First-principles data

Within r2SCAN meta-GGA, Ti5Ca2O12 (space group P-1, no. 2) is found to have a formation energy of -3.31 eV atom⁻¹.